r2SCAN+rVV10 predicts that the band of the twist of CH2 bonded to C and N (mixed with the wag of CH2 bonded to C and N; the higher in wavenumber of 2 such; 3 modes per cell) at the reacting site after the step Hf(NEtMe)4 → Hf(NEtMe)3* + NEtMe* on clean β-Si3N4(0001) surface (1.5 nm² surface cell) (remark: such values missed their lab check in r2SCAN+rVV10; the product may have lower forms) has an ω_harm (intensity-weighted mean) of 1336 cm-1 and a vibrational wavenumber in the harmonic approximation with hydrogen exchanged for deuterium of 1065 cm-1.